Simulation summary

Compound & Case & Functional & Remark & Result \\
\hline
a 4-atom Zn cluster on Si(100)-(2×1), with one H on each dimer atom & unreacted with the surface & r2SCAN+rVV10 & this method missed its lab check & heaped or upright form energy, taken relative to the flat-lying form -0.07 eV \\
α-cristobalite SiO$_2$(101) surface with 4.9 single silanol groups per nm² & surface O atom (bonded to Si, and to Fe of the adsorbate; 0.4 Å below the adsorbate-free surface's top heavy atom) beside the adsorbed product of the step O-Fe(C5H5)* + H2S → O-Fe(SH)* + CpH (earlier: FeCp2 binds at O-H and loses Cp as CpH), coverage 0.61 × 10¹⁴ cm⁻² & r2SCAN on r2SCAN+rVV10 geometries & the product may have lower forms & O Bader charge (ground state) -1.46 e; QTAIM charge of O in the presence of the core hole, including the hole's charge -0.84 e \\